Calculated properties

With r2SCAN+rVV10, we obtain for the 180° domain wall on (10-10) in wurtzite InN (the zigzag inversion boundary IDB*) (remark: one structure has almost no gap) an average indium bond length within a domain of 2.158 Å, a mean In bond length at the domain wall of 2.154 Å and a mean bond length l_av of In at the top of the barrier to domain-wall motion of 2.141 Å.